Computed values

crystal & space group & system & method & remark & result \\
\hline
β-Ga2O3 & C2/m & Ca on Ga's site, on the Ga site with 6 O neighbours at a mean 2.00 Å, net spin 1 μB at charge 0 and 0 μB at charge -1 & HISS & the host also self-traps holes; from an extrapolated curve; such barriers missed their lab check, and real ones can be far lower & classical hole trapping barrier from configuration-coordinate potential energy curves, defect charge -1 before capture 0.00 eV \\
4H-carborundum & P6$_3$mc & Fe atom occupying a Si lattice site (FeSi), h configuration on the Si sublattice, M(q = 0) = 4 μ_B, M(q = -1) = 5 μ_B & r2SCAN & from an extrapolated curve; such barriers missed their lab check, and real ones can be far lower & classical hole trapping barrier from configuration-coordinate potential energy curves, defect charge -1 before capture 0.48 eV \\
baddeleyite-type hafnium(IV) oxide & - & interstitial W (W$_\text{i}$), spin magnetic moments of 1 and 0 μB in charge states +1 and 0, respectively & HISS & the spin is unsure; such barriers missed their lab check, and real ones can be far lower & classical e⁻ capture barrier (CCD curve crossing, q$_{initial}$ = +1) 0.07 eV; Marcus electron-capture barrier, q = +1 0.05 eV \\